crystal & symmetry & theory & mean ε2 over 800–2500 nm (interband only, no Drude term) \\
\hline
CoRhAl2 & P4/mmm & r²SCAN & 20 \\
AuPtBa2 & P2_1/m & r²SCAN & 6.5 \\
Zr2N & I4_1/amd & r²SCAN & 33 \\
AsP2 & C2/m & r2SCAN+rVV10 & 3.7 \\
Pd15Mg4Ca & P4/mmm & r²SCAN & 33 \\
Pt2TbSi & Pnma & r²SCAN & 26 \\
AgSb2Se4 & C2/m & r2SCAN+rVV10 & 3.9 \\
Re2N & P6_3/mmc & r²SCAN & 21 \\
Fe2Ca2C3 & C2/m & r²SCAN & 16 \\
PtSrBa & C2/m & r2SCAN+rVV10 & 20 \\
YbSmSe3 & Cmcm & r2SCAN+rVV10 & 5.6 \\
Sn2Ti4BN & P-3m1 & r²SCAN & 27 \\
Zn3AuNi2Hf3 & P-62m & r²SCAN & 28 \\
Li4La3Ge4 & Immm & r²SCAN & 14 \\
Rh2SrB2 & I4/mmm & r²SCAN & 19 \\
NiCrTi2 & P4/mmm & r²SCAN & 34 \\
GaRu5Ta4 & P4/mmm & r²SCAN & 38 \\
MoTi2Sc & P4/mmm & r²SCAN & 36 \\
WScB2 & P2/c & r²SCAN & 26 \\
AuMgLaGe2 & I-4m2 & r²SCAN & 22 \\
InRhTi2 & P4/mmm & r²SCAN & 34 \\
PtV3Nb2 & P6_3/mmc & r²SCAN & 53 \\
HfSnAs2 & P-6m2 & r²SCAN & 20 \\
AlNi3B & P6_3/mmc & r²SCAN & 34 \\
Ni2La2Ge3 & Cmcm & r²SCAN & 28 \\
Al3Ni2La & Cmcm & r²SCAN & 34 \\
Co4YSi6 & I-42m & r²SCAN & 14 \\
Au6ZrY2 & C2/m & r²SCAN & 36 \\
Sn2ZnLu & P4/nmm & r²SCAN & 29 \\
In2Ag9Mg & P4/mmm & r²SCAN & 25 \\
Al5InSrBa4 & P-6m2 & r²SCAN & 27 \\
Zn9La2Ca & R-3m & r²SCAN & 52 \\